DFT results

the reaction CH3CH(CH3)CH3* → CH3CH(CH2)CH3* + H* on Al/Ir-terminated IrAl(110)
functional: rev-vdW-DF2
remark: not checked against measurements
reaction energy (each species adsorbed separately): 0.05 eV

monoclinic HfO2 in No. 14, In at the Hf position, net spin 1 μB at charge 0 and 0 μB at charge -1
functional: DD-r2SCAN
remark: the same atoms are lower as another defect
transition level above valence band (0/-1): 1.03 eV
transition level below conduction band (0/-1): 5.55 eV

amorphous SiO2 surface with OH at an areal density of 4.1 nm⁻², C atom (in a molecule with no bond to the surface; bonded to O and Co; one of 6 alike) of intact adsorbed dicobalt hexacarbonyl tert-butylacetylene, coverage 0.69 per nm²
functional: HSE06 ΔSCF on r2SCAN+rVV10 geometries
remark: not checked against measurements; one small patch, and a learned potential made the glass; the surface is metastable, as it has a lower form; less sure, as electrons probably drifted into a level that the hole pulls down
core-level C 1s binding-energy shift (relative to C bonded to O and Co in gaseous CCTBA): -0.49 eV

H interstitial in 2:2:1 (In:Ga:Zn) amorphous In-Ga-Zn oxide, 168-atom sample no. 1
functional: HISS + transition-state theory with r2SCAN prefactors
remark: a learned potential made the glass; the activation energy is too high, to judge by measurements
activation energy of the defect's diffusivity (charge +1, 100 to 400 °C): 1.40 eV
log10 of the diffusivity's Arrhenius prefactor in cm²/s (charge +1, 100 to 400 °C): -0.6

gaseous FNO, name: nitrosyl fluoride
functional: ωB97X-D3(BJ)
Hirshfeld charge on the N atom: 0.17 e
Hirshfeld charge on the O atom: 0.00 e
Hirshfeld charge on the F atom: -0.17 e

4H-SiC, Ni interstitial defect
functional: HSE06
remark: a lower state may be missing; less sure for a partly filled d or f shell; the host's gap may be too narrow; this method missed its lab check
transition level above valence band (+2/+1): 0.42 eV
transition level below conduction band (+2/+1): 2.72 eV
transition level above valence band (+1/0): 0.68 eV
transition level below conduction band (+1/0): 2.46 eV

the gas-phase dissociative ionization e⁻ + PH2Cl → PH2 + Cl⁺ + 2 e⁻
functional: ωB97M-V//ωB97X-D3(BJ)
remark: not checked against measurements
thermochemical threshold energy at 0 K: 16.37 eV

the reaction SiHBr3* → SiBr3* + H* on Si-terminated C49-TiSi2(021) (axes a < c < b)
functional: RPBE//rev-vdW-DF2
remark: the reactant is unbound in this method, so this means little
activation barrier from the adsorbed reactant: 0.42 eV

NO adsorbed on monolayer MoS2 (freestanding), coverage 0.72 per nm², intact
functional: RPBE-D3//r2SCAN+rVV10
remark: not checked against measurements
adsorption energy (negative if bound): -0.13 eV

α-Ga2O3, vacancy on the O sublattice, charge +2, no free-carrier scattering, 1e20 defects/cm³, averaged over directions
functional: HSE06 (partly with r2SCAN force constants) + T-matrix and Boltzmann transport
remark: the same calculation in r2SCAN missed its lab check on dopants that give free carriers; the defect's scattering is probably a little low; the change in the bonds probably reaches beyond the atoms calculated; a lower structure may have been missed; this charge state may not be the stable one
lattice thermal conductivity at 200 K: 19.3 W/(m K)
lattice thermal conductivity at 400 K: 9.47 W/(m K)
lattice thermal conductivity at 600 K: 6.45 W/(m K)

the gas-phase ligand exchange Cu(Me-amd) + SiH2Cl2 → CuCl + SiH2ClN(C(CH3)(NCH3))(CH3), Me-amd: N,N'-dimethylacetamidinate
functional: collision theory for hard spheres 5 Å across
remark: not checked against measurements; no saddle was found, and the real rate may be far lower; the pair may be trapped as a complex
log10 of an upper bound on the rate constant in cm³ molecule⁻¹ s⁻¹ (100 °C, high-pressure limit): -9.5
log10 of an upper bound on the rate constant in cm³ molecule⁻¹ s⁻¹ (200 °C, high-pressure limit): -9.5
log10 of an upper bound on the rate constant in cm³ molecule⁻¹ s⁻¹ (300 °C, high-pressure limit): -9.5
log10 of an upper bound on the rate constant in cm³ molecule⁻¹ s⁻¹ (400 °C, high-pressure limit): -9.4

hexagonal La2O3 in P-3m1, interstitial H, net spin 1 μB at charge 0 and 0 μB at charge -1, in a metastable form at charge 0
functional: r²SCAN
remark: one charge is never the lowest (negative U); from an extrapolated curve; such barriers missed their lab check, and real ones can be far lower
Marcus capture barrier (electron capture at charge 0): 0.90 eV

gas-phase reaction ZnH(SiMe3) → ZnH + SiMe3
functional: a collision-limit estimate on r2SCAN-D4//PBE0-D3(BJ)
remark: not checked against measurements
log10 of an upper bound on the high-pressure rate constant in s⁻¹ (200 °C): -10.9
log10 of an upper bound on the high-pressure rate constant in s⁻¹ (300 °C): -6.0
log10 of an upper bound on the high-pressure rate constant in s⁻¹ (400 °C): -2.5

CH2CHCH(CH2)O(a) → CH2CH(O)CHCH(a) + H(a) on the Mo(110) facet
functional: rev-vdW-DF2
remark: not checked against measurements
reaction energy (each species adsorbed separately): -0.62 eV

gaseous SiH3(NEt2)⁺, doublet, cation of: (diethylamino)silane
functional: ωB97X-D3(BJ)
zero-point energy: 4.493 eV

AlMe2Cl on the clean (110) surface of copper, coverage 0.93 per nm², intact
functional: r2SCAN+rVV10
remark: this method missed its lab check
adsorption energy (against half a free [AlMe2Cl]2 molecule): -1.31 eV

YPt2Si2 in I4/mmm, r2SCAN structure
functional: HSE06 + Boltzmann transport with a constant mean free path
remark: not checked against measurements
transverse orbital magnetoresistance Δρ/ρ (averaged over three axes, with field times mean free path at 100 T nm): 0.90 %
transverse orbital magnetoresistance Δρ/ρ (averaged over three axes, with field times mean free path at 1000 T nm): 30 %
longitudinal orbital magnetoresistance Δρ/ρ (averaged over three axes, with field times mean free path at 100 T nm): 0.32 %
longitudinal orbital magnetoresistance Δρ/ρ (averaged over three axes, with field times mean free path at 1000 T nm): 11 %

WSi2, [1-11]-oriented step edge on the (110) face, C11b structure, unreconstructed, one layer high, from the vicinal (3 2 -1) surface with terraces 9.8 Å wide, third lowest-energy edge termination in PBEsol at midway chemical potentials, whose least coordinated atom is W with 5 neighbours, with 1 fewer Si atom per period than the crystal and its terraces would have
functional: PBEsol
remark: such dipoles came out smaller than the few measured ones
step dipole moment per period (positive if it lowers the work function): 0.331 D

CHCF/Ir(111)
functional: detailed balance with unit sticking on rev-vdW-DF2
remark: this method missed its lab check on binding energies
log10 of the desorption rate constant in s⁻¹ (200 °C): -21.6
log10 of the desorption rate constant in s⁻¹ (300 °C): -14.8
log10 of the desorption rate constant in s⁻¹ (400 °C): -10.1

H/Si(100)-(2×1) (1 ML, one H per dimer atom), reacted NF3 (split into FN (on Si) and 2 × F (on Si)), coverage 0.85 per nm²
functional: r2SCAN on r2SCAN+rVV10 geometries
remark: other products may be lower
shift of the vacuum level by the adsorbate (relative to the adsorbate-free surface): 0.47 eV

zinc-blende GeSi in F-43m, Au on Ge's site, ordered model, charge -1
functional: HSE06
remark: rough, as its electronic state depends on the k-points; the force constants are rough
stretching force constant between Au and Si (the 4 nearest Si): 6.9 eV/Å²

gas-phase dissociative ionization e⁻ + BH(OEt) → B(OEt) + H⁺ + 2 e⁻
functional: r2SCAN-D4//ωB97X-D3(BJ)
remark: not checked against measurements
thermochemical threshold energy at 0 K: 16.24 eV

gaseous Zr(NH2)4, name: tetraamidozirconium
functional: ωB97M-V//ωB97X-D3(BJ)
N 2p share of the orbital emptied by vertical ionization: 95 %
root-mean-square radius of the orbital emptied by vertical ionization: 2.0 Å

one Nb atom on free-standing monolayer 1H-TaS2 with two S vacancies, one in each face and as close as they can be, where it lands, in a periodic sheet of 46 atoms
functional: rev-vdW-DF2
work function (on the atom's side): 5.65 eV